DFT results

We ran LAK on r2SCAN geometries on an O atom (neighbours Zn at 1.92 Å (which has 4 O), Zn at 2.05 Å (5 O), In at 2.10 Å (4 O), In at 2.36 Å (6 O); 2.94 Å from the defect) at an O vacancy (charge +1; the missing O was bonded to 2 In, 1 Ga and 1 Zn; nearest metals Zn at 2.2 Å, In at 2.2 Å, In at 2.4 Å, Ga at 2.8 Å and Zn at 3.2 Å) in amorphous InGaZnO4 (a-InGaZnO4) (remark: not checked against measurements; a learned potential made the glass; it may ionize in a larger cell; this form is never the stable one in HSE06) and found that its contact hyperfine parameter for O-17 is -61.8 MHz, its principal ¹⁷O hyperfine coupling constant of smallest magnitude is -50.5 MHz, its intermediate-magnitude principal component of the oxygen-17 hyperfine interaction is -51.0 MHz and its principal value of A(¹⁷O) with the largest magnitude is -83.9 MHz.